First-principles data

Cu2HgGeTe2SSe in Cm, #8 | DFT (LDA) | density of states within about 0.4 eV of the Fermi level: 0.187 states/eV per atom
TaTi3Si8 in C222, #21 | SCAN | density of states within about 0.4 eV of the Fermi level: 0.269 states/eV per atom
CaLa3Al8 in P3m1, #156 | DFT (LDA) | density of states within about 0.4 eV of the Fermi level: 0.614 states/eV per atom
Ir4Cu5Pd in P2/m, #10 | DFT-r2SCAN | density of states within about 0.4 eV of the Fermi level: 0.664 states/eV per atom | highest zone-centre vibration of the computed cell: 250.8 cm⁻¹ | energy of mixing from Ir2Pd3 and Ir2Cu3 in the R-3m structure: -35.22 meV/atom
Zr6Ga2FeN3 in C2/m, #12 | optB86b-vdW | density of states within about 0.4 eV of the Fermi level: 0.502 states/eV per atom | spin polarisation near the Fermi level: -1.75 % | largest spin moment on one atom: 2.360 μB
SnW4S3Se7 in P3m1, #156 | DFT-r2SCAN | density of states within about 0.4 eV of the Fermi level: 0.366 states/eV per atom
SrCaPt3Cu in R3m, #160 | DFT-PBEsol | density of states within about 0.4 eV of the Fermi level: 0.481 states/eV per atom | highest zone-centre vibration of the computed cell: 226.3 cm⁻¹ | energy of mixing from Ca2Pt3Cu and Sr2Pt3Cu in the R-3m structure: 8.213 meV/atom
ZrTaMo3 in Fmm2, #42 | HISS | density of states within about 0.4 eV of the Fermi level: 0.662 states/eV per atom
ordered Hf0.5Zr0.5V5 in C2/m, #12, -1.6% biaxial strain in the (001) plane | r²SCAN+SOC | density of states within about 0.4 eV of the Fermi level: 1.561 states/eV per atom
Ba3FeBi2O9 in P-3m1, #164, +2.25% shear strain between [11-20] and [1-100] | HISS | density of states within about 0.4 eV of the Fermi level: 0.058 states/eV per atom | spin polarisation near the Fermi level: -37.56 % | largest spin moment on one atom: 4.184 μB | energy relative to the unstrained cell: 1.904 meV/atom | shear stress: 1.867 GPa
HfZr3V4Ge4 in I4mm, #107 | HISS | density of states within about 0.4 eV of the Fermi level: 0.317 states/eV per atom
Mg2ZrIn5 in C222, #21 | DFT-PBEsol | density of states within about 0.4 eV of the Fermi level: 0.498 states/eV per atom | highest zone-centre vibration of the computed cell: 204.4 cm⁻¹
rock-salt InN | MS-B86bl | density of states within about 0.4 eV of the Fermi level: 0.210 states/eV per atom
Al2B5N6P in R3m, #160 | DFT-r2SCAN | density of states within about 0.4 eV of the Fermi level: 0.030 states/eV per atom
CaMgInZn3 in I4/mmm, #139 | rMS-RPBEl (remark: doubtful) | density of states within about 0.4 eV of the Fermi level: 0.314 states/eV per atom
RuPb2 in I4/mcm, #140, on the lattice of RuSn2 | DFT (LDA) | density of states within about 0.4 eV of the Fermi level: 0.723 states/eV per atom | highest zone-centre vibration of the computed cell: 238.6 cm⁻¹